Q: What does HSE06 give for the (110) surface of K2MnHgCl6 (space group P-1) (14.4 Å film) (remark: not the ground state)?
A: The ionisation energy is 7.61 eV.

Q: What does GGA-PBEsol give for GeHgSe(110) (space group Pmn21, orthorhombic) (6.6 Å thick)?
A: The surface energy per unit area is 0.24 J/m2.

Task: estimate the r²SCAN result for a neutral vacant vanadium site (site 1 of 5) in Al3MnV12 (space group Pmmm, orthorhombic) (supercell size: 32 atoms, reference: pure elements).
Answer: formation energy 3.22 eV

Task: estimate the evGW0@r2SCAN result for a neutral vacant Mn site in C6Mn2N6Ru (space group P-31m, trigonal) (30-site supercell) (remark: doubtful).
Answer: theoretical max. energy gap near EF 3.025 eV

Task: estimate the r2SCAN+D3(BJ) result for an As-for-Sn substitution in kesterite Cu2Se4SnZn (space group I-4, tetragonal) (1/5 substitution) (remark: doubtful: the moment doesn't fit the electron count, so bands are partly filled on this k-mesh).
Answer: net spin magnetisation per cell 0.853 Bohr magnetons and largest single-site spin moment (m_max) 0.086 Bohr magnetons

Q: What does GGA-PBEsol give for a neutral Ge-on-P antisite defect in AsBeGeP (space group I212121, orthorhombic) (supercell size: 64 atoms, reference: pure elements) (remark: doubtful)?
A: The formation energy is 1.32 eV.

Task: estimate the GGA-PBEsol result for an As-for-C substitution (5-fold site) in rhombohedral Al4C3 (space group R-3m, rhombohedral) (1/27 substitution).
Answer: substitution energy E_sub 2.62 eV

Q: What does GAM give for NiSi2 (space group Fm-3m)?
A: The N(E) within ~0.4 eV of EF is 0.297 states/eV per atom.

Task: estimate the SCAN+rVV10 result for a neutral Ru-on-Fe antisite defect in FeMg2O6Ru (space group R3, rhombohedral) (40-site supercell) (remark: doubtful).
Answer: net spin magnetisation per cell 28 Bohr magnetons

Task: estimate the rVV10 result for Se10Sn3Zr2 (space group C2/m, monoclinic).
Answer: modulus of rigidity (Hill average) 17.01 GPa, Hill Young's modulus EH 43.63 GPa and Poisson's ratio (Voigt–Reuss–Hill average) 0.282

Q: What does r2SCAN+D3(BJ) give for a Ge-for-Ga substitution (site 2 of 4) in ordered GaSe0.5S0.5 (space group P-6m2, hexagonal) (1/24 substitution)?
A: The cell parameter a is 3.679 Å, the c-axis length is 31.60 Å, the mean dopant–neighbour distance over the 4 closest atoms is 2.461 Å and the ΔV_atom/V_atom is 0.418 %.

Task: estimate the vdW-DF-cx result for AlCuPt(110) (space group F-43m, cubic) (4.1 Å thick).
Answer: work function 4.74 eV

Task: estimate the GGA-PBEsol result for Ag3KS2Se2Zr (space group Cmm2, orthorhombic).
Answer: average volume per atom 26.6 A^3/atom

Task: estimate the N12 result for Hf2InRh2(100) (space group P4/mbm, tetragonal) (3.8 Å thick) (remark: doubtful).
Answer: N(E) within ~0.2 eV of EF 0.850 states/eV per atom

Task: estimate the LDA result for the (010) surface of MoPAs (space group Cmc21) (22.9 Å film).
Answer: theoretical energy band gap 0.00 eV

Q: What does r²SCAN give for InSSb (space group Cm, monoclinic)?
A: The orientationally averaged effective hole mass (harmonic average) is 0.544 mₑ.

Task: estimate the sX-LDA result for CsHSe(11-20) (space group R3m, rhombohedral) (14.0 Å thick).
Answer: electron affinity 1.86 eV

Q: What does PBEsol+DMFT give for a thin (110)-oriented layer of CoFe5Ni4 (film thickness ca. 8 Å, Miller indices {310} in the underlying tetragonal lattice, Mn substitution at the outermost Fe positions)?
A: The long-time d-shell moment in the paramagnet (maximum over sites) is 3.966 Bohr magnetons and the instantaneous d-shell moment (maximum over sites) is 4.045 Bohr magnetons.

Task: estimate the GAM result for Ru2Y3Zn(110) (space group P4/mmm, tetragonal) (9.6 Å thick) (remark: doubtful).
Answer: N(E) within ~0.2 eV of EF 0.800 states/eV per atom

Task: estimate the HSE06 result for AuCa2Pt(010) (space group P21/m, monoclinic) (8.8 Å thick).
Answer: work function 2.97 eV

Q: What does r²SCAN give for In3O6Sn2Ti (space group C2/m, monoclinic)?
A: The N(E) within ~0.4 eV of EF is 0.170 states/eV per atom, the modulus of rigidity (Hill average) is 43.05 GPa, the Hill Young's modulus EH is 115.4 GPa, the largest single-site spin moment (m_max) is 0.712 Bohr magnetons, the InSnO2–InTiO2 mixing energy (R-3m endmembers as reference) is -57.53 meV/atom and the Poisson's ratio (Voigt–Reuss–Hill average) is 0.341.

Task: estimate the r²SCAN result for a neutral Sn vacancy (5-fold site) in Ba2Mg4Sn3Bi (space group P-4m2) (30-atom cell).
Answer: average displacement of first-nearest-neighbor atoms away from the defect site -0.030 Å and largest displacement of a host atom 0.350 Å

Q: What does MACE-MPA-0 (machine-learned potential) give for AgO2Sr(110) (space group C2/m, monoclinic) (20.0 Å thick)?
A: The surface energy per unit area is 0.96 J/m2.

Task: estimate the SOGGA11 result for CrMnNb2 (space group Fm-3m, cubic).
Answer: N(E) within ~0.4 eV of EF 0.796 states/eV per atom

Task: estimate the r2SCAN+D3(BJ) result for a neutral Cu interstitial in Mg4CdZn3O8 (space group P3m1) (48-atom cell, from the pure elements).
Answer: formation energy 2.64 eV

Q: What does r²SCAN give for a neutral Zn-on-Ga antisite defect in GaZn2 (space group I4/mmm, tetragonal) (27-site supercell)?
A: The N(E) within ~0.4 eV of EF is 0.219 states/eV per atom.

Task: estimate the HSE06 result for a Si-for-Ga substitution in a sheet of Ga2Mn2Se5 (12.5% Si doping) (remark: not the ground state).
Answer: work function 3.72 eV

Q: What does r²SCAN give for the (110) surface of Ti2TaNi (space group P4/mmm) (6.3 Å film)?
A: The ⟨dNN⟩ is 2.579 Å, the geometric slab thickness excluding atomic radii is 4.211 Å and the minimum interatomic distance is 2.422 Å.

Task: estimate the LDA result for a (110) film of Ir2CoZn (about 8 Å thick, with Ru for the outermost Co).
Answer: theoretical energy band gap 0.00 eV

Q: What does HSE06 give for 4H-Ge(10-11) (4.2-Å-thick slab passivated with hydrogen)?
A: The ionisation energy is 5.43 eV.

Q: What does GGA-PBEsol give for a Fe-for-Ru substitution (next to 6 Sc and 2 Sn) in Ru3Sc2Sn (space group P-3m1, trigonal) (1/18 substitution)?
A: The N(E) within ~0.4 eV of EF is 0.762 states/eV per atom, the electron spin polarization in an energy window around EF is -10.82 %, the net spin magnetisation per cell is 2.231 Bohr magnetons and the largest single-site spin moment (m_max) is 2.052 Bohr magnetons.

Q: What does vdW-DF3-opt1 give for BiCs2O10SbSr4 (space group C2/m, monoclinic)?
A: The average volume per atom is 16.9 A^3/atom.